First-principles data

compound & case & theory & remark & log10 of the rate of crossing the barrier in s⁻¹ (from the gas at 1 Torr, per free site, 25 °C) & log10 of the rate of crossing the barrier in s⁻¹ (from the gas at 1 Torr, per free site, 250 °C) & log10 of the rate of crossing the barrier in s⁻¹ (from the gas at 1 Torr, per free site, 600 °C) & log10 of the rate constant of crossing the barrier in s⁻¹ (from the adsorbed state, 25 °C) & log10 of the rate constant of crossing the barrier in s⁻¹ (from the adsorbed state, 250 °C) & log10 of the rate constant of crossing the barrier in s⁻¹ (from the adsorbed state, 600 °C) \\
\hline
Si(111):H (1 H per top Si) & etch step (*Si)GeH2(OH) + H2O(g) → *SiH + GeH2(OH)2(g) (H2O breaking the last Ge-Si back bond), simulation cell of 1.15 nm² & transition-state theory on HSE06-D3(BJ)//r²SCAN+rVV10 with a CCSD(T) cluster correction & r2SCAN+rVV10 missed its lab check on barriers; the reference surface relaxed to a lower form & -26.1 & -13.9 & -7.3 & -21.3 & -7.3 & 0.1 \\